Calculated properties

* orthorhombic indium(II) sulfide, Cd at the In position, 25% Cd-doped: PBEsol unit-cell parameter a 3.907 Å, length of lattice vector b 11.27 Å, cell parameter along the c axis 3.866 Å, avg. dopant–NN distance (4 neighbors) 2.700 Å, volumetric strain based on volume per atom -7.862 %
* Zr₃NbC₄ in R3̄m, Hf at the Nb position, 1 out of 4: r2SCAN unit-cell parameter a 3.293 Å, cell parameter along the c axis 32.33 Å, avg. dopant–NN distance (6 neighbors) 2.307 Å, volumetric strain based on volume per atom 0.641 %
* 2H-zinc monoselenide: PBEsol unit-cell parameter a 3.980 Å, cell parameter along the c axis 6.540 Å, calculated density 5.345 g/cc, average nearest-neighbor distance ⟨dNN⟩ 2.441 Å, average bond length from Se to its 4 closest atoms 2.442 Å; vs measured: a = 4.01, c = 6.54 Å (wurtzite), density 5.26 g/cm³ (wurtzite, 300 K)
* titanium orthosilicate in F4̄3m: PBEsol unit-cell parameter a 7.905 Å